First-principles data

the aqueous cleavage of the Hf-O bond of Hf(OH)F2-OHf(OH)3 (a cluster model of HfO2) by HF with H3O⁺, 3 further explicit waters, etchant at 1 mol/L, its parts already together, a path on which the metal first binds the new group
functional: ωB97M-V/SMD//B3LYP-D4
remark: this method missed its lab check; a structure keeps a stray imaginary mode; includes the metal's uptake of water; the metal may hold too few waters; forms with a further bridge, which can be much lower, were left out
ΔG‡(TS1) vs. separated reactants (Hf–F formation, 25 °C): -141.0 kJ/mol

HBr-induced Ti–N bond rupture in the oxidized titanium nitride surface model Ti(OH)3-NHTi(OH)3 under aqueous conditions, 3 further explicit waters, etchant at 1 mol/L, its parts already together, a path on which the metal first binds the new group
functional: PBE0-D3(BJ)/SMD//B3LYP-D4
remark: this method missed its lab check; includes the metal's uptake of water; the metal may hold too few waters; forms with a further bridge, which can be much lower, were left out
ΔG‡(TS1) vs. separated reactants (Ti–Br formation, 25 °C): -33.6 kJ/mol
G_rel of the intermediate after coordination of a new non-water ligand to the metal and before bond cleavage (25 °C, reference: separated reactants): -34.1 kJ/mol
Gibbs free energy change from the separated reactants to the product complex at 25 °C: -90.9 kJ/mol

the aqueous cleavage of the Ta-O bond of TaO(OH)2-OTaO(OH)2 (a cluster model of Ta2O5) by HF, 2 further explicit waters, etchant at 1 mol/L, a path on which the metal first binds the new group
functional: ωB97M-V/C-PCM//B3LYP-D4
remark: this method missed its lab check; in ωB97M-V/SMD it lies below a neighboring minimum, so is no barrier from that side; includes the metal's uptake of water; the metal may hold too few waters; forms with a further bridge, which can be much lower, were left out
first transition-state free energy with respect to infinitely separated reactants (tantalum–fluorine bond formation and hydrogen transfer, 25 °C): -70.0 kJ/mol

the aqueous cleavage of the Si-N bond of Si(NH2)2(OH)-NHSiH3 (a cluster model of silicon nitride) by water, 6 further explicit waters, in pure water, associative path
functional: r2SCAN-D4/SMD//B3LYP-D4
remark: this method missed its lab check; in ωB97M-V/SMD it lies below a neighboring minimum, so is no barrier from that side
ΔG‡(TS1) vs. separated reactants (Si–O formation, 25 °C): 36.5 kJ/mol
free energy of the hydrogen-transfer transition state TS2 with respect to the isolated reactants at 25 °C: 24.8 kJ/mol
free energy of the third transition state (2 hydrogen transfers) relative to the isolated reactants at 25 °C: 17.5 kJ/mol
ΔG(TS5) vs. separated reactants (H transfer, 25 °C): 1.7 kJ/mol
ΔG(TS6, Si–N cleavage) vs. separated reactants at 25 °C: -3.6 kJ/mol

wet-etch reaction in which liquid water breaks the Si-Si bond of silicon modeled as a SiH(SiH3)2-SiH3 cluster, 6 further explicit waters, in pure water, associative path
functional: ωB97M-V/SMD//B3LYP-D4
remark: this method missed its lab check; in ωB97M-V/SMD it lies below a neighboring minimum, so is no barrier from that side
Gibbs activation energy ΔG‡ of TS1 measured from the separate reactants (2 H transfers with formation of the Si-O bond, 25 °C): 108.0 kJ/mol

the aqueous cleavage of the Si-Si bond of SiH(SiH3)2-SiH3 (a cluster model of silicon) by F⁻, 1 further explicit water, etchant at 1 mol/L, associative path
functional: PBE0-D3(BJ)/SMD//B3LYP-D4
remark: this method missed its lab check; no saddle was found, so a constrained structure stands in for it; with so few waters the separated reactants lie too high, so the etchant seems too reactive
ΔG‡(TS1) vs. separated reactants (Si–F formation, 25 °C): 27.1 kJ/mol

acidic hydrolysis of Si(OH)3-OH at the Si-O bond by H3O⁺ in aqueous solution, 6 further explicit waters, etchant at 1 mol/L, associative path
functional: ωB97M-V/SMD//B3LYP-D4
remark: this method missed its lab check; in ωB97M-V/SMD it lies below a neighboring minimum, so is no barrier from that side; probably too high, as the hydronium must stay beside the bond
first transition-state free energy with respect to infinitely separated reactants (silicon–oxygen bond formation and hydrogen transfer, 25 °C): 58.5 kJ/mol
free energy of the hydrogen-transfer transition state TS2 with respect to the isolated reactants at 25 °C: 57.7 kJ/mol

Y–O bond cleavage in the yttrium silicate cluster model Y(OH)2(H2O)–OSi(OH)3 by aqueous H2O2 with the reagent's O–O bond left intact, 3 further explicit waters, etchant at 1 mol/L, a path on which the metal first binds the new group
functional: ωB97M-V/C-PCM//B3LYP-D4
remark: this method missed its lab check; includes the metal's uptake of water; the metal may hold too few waters; forms with a further bridge, which can be much lower, were left out
first transition-state free energy with respect to infinitely separated reactants (yttrium–oxygen bond formation and hydrogen transfer, 25 °C): -72.3 kJ/mol
G_rel of the intermediate after coordination of a new non-water ligand to the metal and before bond cleavage (25 °C, reference: separated reactants): -102.9 kJ/mol
free energy of the second transition state (Y–O bond breaking) relative to the isolated reactants at 25 °C: -64.0 kJ/mol
Gibbs free energy change from the separated reactants to the product complex at 25 °C: -66.1 kJ/mol

Si-H bond of SiF3-H oxidized by aqueous H2O2 in the presence of F⁻, 3 further explicit waters, etchant at 1 mol/L, its parts already together, multistep oxidation
functional: LC-ωPBE-D3(BJ)/SMD//B3LYP-D4
remark: this method missed its lab check; no saddle was found, so a constrained structure stands in for it
ΔG‡(TS1) vs. separated reactants (Si–O formation, 25 °C): 23.8 kJ/mol

hydrolytic cleavage of the Ge–O bond in a Ge(OH)3-OSiH3 cluster representing the oxide of SiGe in water, 6 further explicit waters, in pure water, associative path
functional: PBE0-D3(BJ)/SMD//B3LYP-D4
remark: this method missed its lab check; in ωB97M-V/SMD it lies below a neighboring minimum, so is no barrier from that side
ΔG‡(TS1) vs. separated reactants (Ge–O formation, 25 °C): 25.4 kJ/mol
free energy of the hydrogen-transfer transition state TS2 with respect to the isolated reactants at 25 °C: 25.8 kJ/mol

wet-etch reaction in which aqueous F⁻ breaks the Si-Si bond of silicon modeled as a Si(SiH3)F2-SiH3 cluster, 4 further explicit waters, etchant at 1 mol/L, associative path
functional: r2SCAN-D4/SMD//B3LYP-D4
remark: this method missed its lab check; no saddle was found, so a constrained structure stands in for it
ΔG‡(TS1) vs. separated reactants (Si–F formation, 25 °C): 26.5 kJ/mol
Gibbs free energy of TS2 (Si–Si bond cleavage) relative to the separated reactants at 25 °C: 46.7 kJ/mol

rupture of the silicon–oxygen bond of the low-k organosilicate model compound Si(CH3)2(OH)-OSiH3 by the H2PO4⁻ anion in an aqueous medium, 3 further explicit waters, etchant at 1 mol/L, associative path
functional: ωB97M-V/C-PCM//B3LYP-D4
remark: this method missed its lab check; in ωB97M-V/SMD it lies below a neighboring minimum, so is no barrier from that side
first transition-state free energy with respect to infinitely separated reactants (silicon–oxygen bond formation and hydrogen transfer, 25 °C): 90.6 kJ/mol

oxidative attack of H2SO5 on the Si–Si bond of SiF3–SiH3 (a cluster representing silicon) in water, 3 further explicit waters, etchant at 1 mol/L, its parts already together, multistep oxidation
functional: ωB97M-V/C-PCM//B3LYP-D4
remark: this method missed its lab check; in ωB97M-V/SMD it lies below a neighboring minimum, so is no barrier from that side
first transition-state free energy with respect to infinitely separated reactants (silicon–oxygen bond formation and hydrogen transfer, 25 °C): 65.1 kJ/mol

aqueous Si-Br bond breaking on post-halogen-etch Si (Si(SiH3)3-Br cluster) with HF as the attacking species, 4 further explicit waters, etchant at 1 mol/L, associative path
functional: PBE0-D3(BJ)/SMD//B3LYP-D4
remark: this method missed its lab check; no saddle was found, so a constrained structure stands in for it; in ωB97M-V/SMD it lies below a neighboring minimum, so is no barrier from that side
first transition-state free energy with respect to infinitely separated reactants (silicon–fluorine bond formation and hydrogen transfer, 25 °C): 35.5 kJ/mol

aqueous-phase Ge–O bond scission in the cluster model Ge(GeH3)3–OGeH3 of native GeOx, etchant HF, 3 further explicit waters, etchant at 1 mol/L, associative path
functional: r2SCAN-D4/SMD//B3LYP-D4
remark: this method missed its lab check; no saddle was found, so a constrained structure stands in for it
ΔG‡(TS1) vs. separated reactants (Ge–F formation, 25 °C): 76.9 kJ/mol
free energy of the second transition state (Ge–O bond breaking) relative to the isolated reactants at 25 °C: 25.2 kJ/mol

the aqueous cleavage of the Si-O bond of SiF3-OSi(OH)3 (a cluster model of SiO2) by H3PO4 with H3O⁺, 3 further explicit waters, etchant at 1 mol/L, its parts already together, associative path
functional: r2SCAN-D4/SMD//B3LYP-D4
remark: this method missed its lab check; in ωB97M-V/SMD it lies below a neighboring minimum, so is no barrier from that side
first transition-state free energy with respect to infinitely separated reactants (silicon–oxygen bond formation and hydrogen transfer, 25 °C): 27.0 kJ/mol

aqueous cleavage of the Si-O bond of Si(OH)3-OH by water (helped by H2PO4⁻), 3 further explicit waters, etchant at 1 mol/L, associative path
functional: PBE0-D3(BJ)/SMD//B3LYP-D4
remark: this method missed its lab check; in ωB97M-V/SMD it lies below a neighboring minimum, so is no barrier from that side
first transition-state free energy with respect to infinitely separated reactants (silicon–oxygen bond formation and hydrogen transfer, 25 °C): 51.4 kJ/mol

hydrolytic cleavage of the germanium–oxygen bond of the GeO2 model compound Ge(OH)3-OGe(OH)3 by H2O in an aqueous medium, 1 further explicit water, in pure water, associative path
functional: PBE0-D3(BJ)/SMD//B3LYP-D4
remark: this method missed its lab check; in ωB97M-V/SMD it lies below a neighboring minimum, so is no barrier from that side
ΔG‡(TS1) vs. separated reactants (Ge–O formation, 25 °C): 31.8 kJ/mol

HF-assisted H2O2 oxidation of the Si–H bond in Si(SiH3)2(OH)-H in water (Si cluster model), 3 further explicit waters, etchant at 1 mol/L, its parts already together, multistep oxidation
functional: PBE0-D3(BJ)/SMD//B3LYP-D4
remark: this method missed its lab check; in ωB97M-V/SMD it lies below a neighboring minimum, so is no barrier from that side
first transition-state free energy with respect to infinitely separated reactants (silicon–oxygen bond formation and hydrogen transfer, 25 °C): 68.3 kJ/mol

wet-chemical Si-H bond oxidation by aqueous PAA (peracetic acid) in a SiH(SiH3)(OH)-H cluster representing silicon, 3 further explicit waters, etchant at 1 mol/L, multistep oxidation
functional: ωB97M-V/C-PCM//B3LYP-D4
remark: this method missed its lab check; in ωB97M-V/SMD it lies below a neighboring minimum, so is no barrier from that side
Gibbs activation energy ΔG‡ of TS1 measured from the separate reactants (2 H transfers with formation of the Si-O bond, 25 °C): 80.1 kJ/mol

the aqueous cleavage of the Si-Si bond of SiH2F-SiH3 (a cluster model of silicon) by HF with H3O⁺, 3 further explicit waters, etchant at 1 mol/L, its parts already together, associative path
functional: r2SCAN-D4/SMD//B3LYP-D4
remark: this method missed its lab check; in ωB97M-V/SMD it lies below a neighboring minimum, so is no barrier from that side
first transition-state free energy with respect to infinitely separated reactants (silicon–fluorine bond formation and hydrogen transfer, 25 °C): 43.6 kJ/mol

the aqueous cleavage of the Si-Si bond of SiH2F-SiH3 (a cluster model of silicon) by acid hydrolysis with H3O⁺, 3 further explicit waters, etchant at 1 mol/L, associative path
functional: ωB97M-V/SMD//B3LYP-D4
remark: this method missed its lab check; no saddle was found, so a constrained structure stands in for it; probably too high, as the hydronium must stay beside the bond
ΔG‡(TS1) vs. separated reactants (Si–O formation, 25 °C): 53.7 kJ/mol

aqueous cleavage of the Si-O bond of Si(OH)3-OC(O)CH3 (a cluster model of deposited SiO2) by water (helped by H3PO4), 3 further explicit waters, etchant at 1 mol/L, associative path
functional: PBE0-D3(BJ)/SMD//B3LYP-D4
remark: this method missed its lab check; no saddle was found, so a constrained structure stands in for it; in ωB97M-V/SMD it lies below a neighboring minimum, so is no barrier from that side
ΔG‡(TS1) vs. separated reactants (Si–O formation, 25 °C): 33.8 kJ/mol

the aqueous cleavage of the Si-Si bond of SiH(OSiH3)(SiH3)-SiH3 (a cluster model of silicon's native oxide) by F⁻ with NH4⁺, 3 further explicit waters, etchant at 1 mol/L, its parts already together, associative path
functional: PBE0-D3(BJ)/SMD//B3LYP-D4
remark: this method missed its lab check; no saddle was found, so a constrained structure stands in for it
ΔG‡(TS1) vs. separated reactants (Si–F formation, 25 °C): 46.0 kJ/mol
Gibbs free energy of TS2 (Si–Si bond cleavage) relative to the separated reactants at 25 °C: 81.7 kJ/mol